## bare (100)-oriented copper surface, ordered monolayer of the sulfonic acid C18H38O3S (R-SO3H → RSO3* + ½ H2, R = octadecyl), 3.94 molecules per square nanometre, with 1 in the computational cell
rev-vdW-DF2 results
remark: this kind of calculation missed its lab check; such changes were mostly too negative
change in work function on coating: 0.21 eV